Computed values

(010)-oriented monoclinic GaNbO₄ surface (C2/m), outermost layer GaNbO₄, subsurface GaNbO₄ by DFT-r2SCAN → outward displacement of the outermost Ga atoms relative to the slab centre -0.10 angstrom, outward displacement of the outermost Nb atoms relative to the slab centre -0.07 angstrom
(110)-oriented orthorhombic LaPtZn₃ surface (Cmcm), outermost layer Zn, subsurface La by DFT-r2SCAN → outward displacement of the outermost Zn atoms relative to the slab centre -0.06 angstrom
BaAgAuBi2 (P21/m), (100) surface, ending in Bi over AgBi by r²SCAN+rVV10 → outward displacement of the outermost Bi atoms relative to the slab centre 0.23 angstrom
(100)-oriented orthorhombic NiSeO₃ surface (Pnma), outermost layer 2 O, subsurface O by r²SCAN+U → outward displacement of the outermost O atoms relative to the slab centre -0.10 angstrom